Computed values

Compound; Functional; Remark; BDE at 0 K [eV]
H atom loss from gaseous CHClI₂ to form CClI₂; r²SCAN-D4//ωB97X-D3(BJ); not checked against measurements; 3.64
gas-phase dissociation BMe2I → BMe2 + I; PBE0-D3(BJ)//ωB97X-D3(BJ); not checked against measurements; 3.68
gas-phase dissociation BH2(NMe3) → BH2 + NMe3; PBE0-D3(BJ)//ωB97X-D3(BJ); not checked against measurements; 1.74
gas-phase dissociation TaCl4(NEt2) → TaCl4 + NEt2; r²SCAN-D4//ωB97X-D3(BJ); not checked against measurements; 3.18